DFT results

We ran r2SCAN on caesium hydrogen selenate (CsHSeO4) [P21/c, #14] and found that its E_form is -1.20 eV/atom.
When Y2CTe [R-3m] is calculated with r2SCAN, the E_form is -1.09 eV/atom.
When Mg3MnO4 [I4/mmm, #139] is calculated with r2SCAN+U, the E_form is -2.75 eV/atom.
We ran r2SCAN on Si2(CN2)N2 [Aea2, #41] and found that its E_form is -0.77 eV/atom.
When CePa2O7 [Immm, #71] is calculated with HSE06, the E_form is -3.49 eV/atom.
We ran r2SCAN on IrAu8 [I4/mmm, #139] and found that its E_form is 0.16 eV/atom.
When Ca2(O2)F2 [Cmce, #64] is calculated with r2SCAN, the E_form is -3.07 eV/atom.
We ran r2SCAN on tetragonal double perovskite Sr2GaSbO6 and found that its E_form is -2.47 eV/atom.
When dysprosium orthogallate (DyGaO3) [Pnma, #62] is calculated with r2SCAN+U, the E_form is -3.12 eV/atom.
We ran r2SCAN on layered hexagonal MgMoN2 and found that its E_form is -1.07 eV/atom.
We ran r2SCAN+rVV10 on Bi3InSe6 [Pm, #6] and found that its E_form is -0.49 eV/atom.
We ran HSE06+D3 on stannite Cu2CdSnTe4 and found that its E_form is -0.25 eV/atom.
When MnPt2Se6 [C2/m] is calculated with r2SCAN, the E_form is -0.52 eV/atom.
We ran r2SCAN+rVV10 on hexagonal yttrium indium oxide [P63cm, #185] and found that its E_form is -2.91 eV/atom.
We ran r2SCAN on YZr2N3 [I4/mmm, #139] and found that its E_form is -1.92 eV/atom.
When tetraarsenic pentasulfide (As4S5) [P21/m, #11] is calculated with HSE06+D3, the E_form is -0.13 eV/atom.
We ran r2SCAN on ZrVGe [I4/mmm] and found that its E_form is -0.76 eV/atom.
We ran r2SCAN on WAl6Ge [Pm-3] and found that its E_form is -0.08 eV/atom.
When lanthanum gallate (LaGaO3) [Pm-3m, #221] is calculated with r2SCAN, the E_form is -2.93 eV/atom.
We ran r2SCAN on Ni2MnTe3 [P63/mmc] and found that its E_form is -0.25 eV/atom.
When TiFeAs [Pnma, #62] is calculated with r2SCAN, the E_form is -0.67 eV/atom.
We ran r2SCAN on KSbP2S6 [P21, #4] and found that its E_form is -0.58 eV/atom.
When Nb2OsB2 [P4/mnc, #128] is calculated with r2SCAN, the E_form is -0.67 eV/atom.
When Ba4FeNbO8 [Cmmm, #65] is calculated with r2SCAN+U, the E_form is -2.94 eV/atom.
When CuCo2S4 [Fd-3m] is calculated with r2SCAN+rVV10, the E_form is -0.54 eV/atom.
We ran r2SCAN on Ho3Fe4Ge4 [Immm, #71] and found that its E_form is -0.53 eV/atom.
When As2TeS2 [C2/m, #12] is calculated with r2SCAN+rVV10, the E_form is -0.08 eV/atom.
When Chevrel-phase SrMo6S8 is calculated with r2SCAN, the E_form is -1.05 eV/atom.
When Li2(NH3)8Te2 [P-1, #2] is calculated with r2SCAN+rVV10, the E_form is -0.45 eV/atom.
When Fe3Rh4Ge [P4/mmm] is calculated with r2SCAN, the E_form is -0.31 eV/atom.
When LISe (LiInSe2) [R-3m, #166] is calculated with HSE06, the E_form is -0.92 eV/atom.
When LaRhTe [F-43m, #216] is calculated with r2SCANh, the E_form is -1.39 eV/atom.